Computed values

The band of the Ge-H stretch of GeH bonded to Ge and two Si (one mode per cell) at the reacting site after the step SiHCl3(g) → SiCl3* + H* (at the two atoms of one dimer (bare Ge and bare Ge)) on bare silicon (001) surface with a 2×1 reconstruction (cell area 2.4 nm²) was studied in GGA-PBEsol (remark: not checked against measurements; the product may have lower forms), where its I<sub>IR</sub> per cell (E ⊥ surface) equals 12 km/mol. hydrogen interstitial near the heterointerface of an amorphous HfO<sub>2</sub> film on amorphous Al<sub>2</sub>O<sub>3</sub> (site in a-Al<sub>2</sub>O<sub>3</sub> at 1.0 Å from interface no. 1, bound to 1 O in the +1 state and to 1 Al plus 1 Hf in the -1 state) was studied in r²SCAN (remark: one site in one model; a metastable level in HSE06; the H stays a proton, with its electrons on the stack's own atoms; the same calculation in HSE06 missed its lab check), where its ε(+1/0) − E<sub>VBM</sub>, a-HfO<sub>2</sub> equals 4.19 eV and its ε(0/-1) − E<sub>VBM</sub>, a-HfO<sub>2</sub> equals 1.58 eV. BH<sub>2</sub>OC(CH<sub>3</sub>)(CHC(CH<sub>3</sub>)(O))* → BH<sub>2</sub>* + acac* on Rh(100) (acac: acetylacetonate) was studied in optB88-vdW//rev-vdW-DF2 (remark: the same calculation in rev-vdW-DF2 missed its lab check; further bonds break past the saddle), where its apparent activation barrier, referenced to the gas-phase reactant equals -1.25 eV. Al(CH<sub>3</sub>)<sub>3</sub>Cl* dissociation into Al(CH<sub>3</sub>)<sub>2</sub>Cl* and CH<sub>3</sub>* on Ni(111) was studied in r2SCAN+rVV10//rev-vdW-DF2 (remark: the same calculation in rev-vdW-DF2 missed its lab check; a bond is so stretched that an adsorbate may be little more than its pieces; only an estimate, as no saddle converged), where its intrinsic activation energy of the surface step, from the adsorbed reactant equals 0.00 eV.